compound & symmetry & theory & result \\
\hline
monoclinic SnGaBiO5 & C2/c, monoclinic & DFT-r2SCAN & conduction-band effective mass at 2° from [101] 0.47 mₑ; electron mass parallel to the b-axis 0.92 mₑ; conduction-band effective mass at 7° from [10−1] 3.5 mₑ \\
monoclinic AuBiRbCl6 & C2, monoclinic & r2SCAN+rVV10 & electron mass parallel to the b-axis 8.2 mₑ; conduction-band effective mass at 16° from [101] 12 mₑ; conduction-band effective mass at 12° from [10−1] 27 mₑ \\
rhombohedral MgAs2Se4 & R-3m, rhombohedral & r2SCAN+rVV10 & effective mass of electrons in the (001) plane 0.13 mₑ; conduction-band effective mass along c 1.8 mₑ \\
triclinic CuSr2BaF8 & P-1, triclinic & DFT-r2SCAN & conduction-band effective mass at 6° from [1−10] 27 mₑ; effective mass of electrons at an angle of 9° to the normal of the ab plane 45 mₑ \\
trigonal V2O2CN2 & P-3m1, trigonal & DFT-r2SCAN & effective mass of electrons in the (001) plane 2.7 mₑ; conduction-band effective mass along c 4.9 mₑ \\
orthorhombic BiSr2CsO5 & Immm, orthorhombic & DFT-r2SCAN & conduction-band effective mass along c 0.50 mₑ; electron effective mass along the a axis 0.52 mₑ; electron mass parallel to the b-axis 1.1 mₑ \\
YBiO2Se & P21/m & DFT-r2SCAN & conduction-band effective mass at 9° from [10−1] 0.48 mₑ; electron mass parallel to the b-axis 0.54 mₑ; conduction-band effective mass at 19° from [101] 1.3 mₑ \\
trigonal PaInTlCl6 & P-31c, trigonal & r2SCAN+rVV10 & effective mass of electrons in the (001) plane 37 mₑ; conduction-band effective mass along c 25 mₑ \\